First-principles data

1. 1L-PtS2/1L-MoSi2N4: r2SCAN+rVV10 adhesion energy 17.63 meV/Å^2, interlayer distance d 3.312 Å, interface dipole (ID) 0.145 eV
2. Si(001)–RhSi interface, with Al segregation: r²SCAN interfacial energy γ 1.14 J/m²